amorphous Te0.74Ge0.2Se0.06
functional: r2SCAN with HSE06's shift
remark: a learned potential made the glass
RI at 1550 nm: 4.124

amorphous silicon magnesium oxynitride (Si0.53Mg0.47O0.718N0.541)
functional: r²SCAN
remark: a learned potential made the glass
static dielectric constant: 8.86

amorphous Ti0.46Nb0.32Ta0.22O2.27
functional: r²SCAN
remark: a learned potential made the glass
static dielectric constant: 24.3

amorphous aluminum silicon calcium oxynitride (Al0.4Si0.4Ca0.2O1.011N0.393)
functional: r2SCAN with HSE06's shift
remark: a learned potential made the glass
calculated Tauc gap: 5.28 eV
RI at 633 nm: 1.738

amorphous Ti0.63Al0.28Ta0.09O1.9
functional: r²SCAN
remark: a learned potential made the glass
static dielectric constant: 22.2

amorphous Al68Si20Lu12 oxide
functional: r2SCAN+rVV10
remark: a learned potential made the glass
ρ: 3.783 g/cm3
tensile modulus: 128 GPa
average cation coordination: 4.64
bond length averaged over all bonds: 1.848 Å
formation energy E_f: -3.23 eV atom⁻¹

amorphous Zn0.36Ga0.25Si0.25Sn0.14O1.52
functional: r²SCAN
remark: a learned potential made the glass
static dielectric constant: 9.88

amorphous Te0.84Ge0.09Ag0.07
functional: r2SCAN+rVV10
remark: a learned potential made the glass
ρ: 5.926 g/cm3
tensile modulus: 22.7 GPa
average coordination number: 2.82
bond length averaged over all bonds: 2.821 Å
formation energy E_f: 0.0909 eV atom⁻¹